First-principles data

Calculations on Hf3Ag4Ga4 (space group Immm) with r2SCAN yield a magnetization M of 0.00 Bohr magnetons per atom.
With r2SCAN, we obtain for TmCuSb2 (space group P4/nmm) (remark: 4f moments left out) a magnetization M of 0.00 Bohr magnetons per atom.